First-principles data

* Na2GeBr2Cl2 (space group Cmmm, #65), +3% uniaxial strain along [010]: HSE06 calculated energy band gap 3.68 eV
* indium tantalate (space group I4_1/a, #88): r²SCAN+D3(BJ) calculated energy band gap 3.19 eV
* Zn5Cu3 (space group P4/mmm, #123): HSE06 calculated energy band gap 0.00 eV
* Sc2HfCu2 (space group P-3m1, #164), on the lattice of Sc2HfIr2: HSEsol calculated energy band gap 0.00 eV
* smithsonite (zinc carbonate), at 1.5 GPa: DD-RSH-CAM calculated energy band gap 8.41 eV
* LuIn3GaN5 (space group R3m, #160): HSE06 calculated energy band gap 1.23 eV
* Rb4Li2BiSb (space group Amm2), -1.5% uniaxial strain along [001]: HSE06 calculated energy band gap 1.06 eV
* Al6P2As3Sb (space group P3m1): HSE06 calculated energy band gap 1.13 eV